- S in Cmcm, at 6 GPa: TPSSh calculated band gap 1.19 eV [lab value: S (orthorhombic, Fddd) at ambient pressure: band gap = 2.6 eV]
- rhombohedral ordered PbS1.5Se0.25Te0.25 in R3m, rhombohedral: rev-vdW-DF2 calculated band gap 0.00 eV
- hexagonal CaS in P63/mmc, hexagonal, under uniaxial strain of +1% in the [11-20] direction: HSE06 calculated band gap 3.62 eV [lab value: unstrained CaS (Fm-3m): band gap = 4.41 eV]
- orthorhombic ordered Ba0.25Ca0.75S in Cmmm, orthorhombic, under +1.5% shear between [001] and [100]: r2SCAN calculated band gap 2.58 eV
- orthorhombic TiVRhPt in Pmmm, orthorhombic: HISS calculated band gap 0.00 eV
- CoSi in Immm, +1.12% shear strain between [010] and [001]: HISS calculated band gap 0.00 eV
- rhombohedral ordered ZnS0.4Se0.2Te0.4 in R3m, rhombohedral: HSE06 calculated band gap 1.28 eV
- rhombohedral HfSi5C6 in R3, rhombohedral, +3% biaxial strain parallel to (0001), zero out-of-plane strain: DSH calculated band gap 2.39 eV
- TaPd2Pt in P4/mmm: PBEsol calculated band gap 0.00 eV
- trigonal Cs2NaRhCl6 in P-3m1, trigonal: DD-RSH-CAM calculated band gap 6.27 eV
- tetragonal Pt2PdSn in P4/mmm, tetragonal: HSE06 calculated band gap 0.00 eV
- cubic ZrZnGa in F-43m, cubic: HSE06 calculated band gap 0.00 eV
- orthorhombic ordered In0.75Al0.25As0.75Sb0.25 in Pmm2, orthorhombic: HSE06 calculated band gap 0.49 eV
- rhombohedral As2Se3 in R-3m, rhombohedral, under biaxial strain of +2.4% in the (0001) plane: LDA calculated band gap 0.00 eV [lab value: unstrained As2Se3 (amorphous): optical gap = 1.76 eV (298 K, Tauc gap)]
- cubic Cs2NaYBr6 in Fm-3m, cubic, in the unit cell of Cs2NaYCl6: PBEsol calculated band gap 4.05 eV
- rhombohedral K2AgYI6 in R3, rhombohedral: r²SCAN+SOC calculated band gap 2.86 eV